First-principles data

Compound; Case; Functional; Remark; IR intensity per cell from the dynamic dipole normal to the surface [km/mol]
α-cristobalite SiO2(101) with 4.9 single silanols per nm²; band of the torsion of OH bonded to Si (one mode per cell) at the reacting site after the step O-H* + Mo(NMe2)4 → O-Mo(NMe2)3* + HNMe2, 1.6 nm² cell; rev-vdW-DF2; "not checked against measurements; the product may have lower forms"; 4.0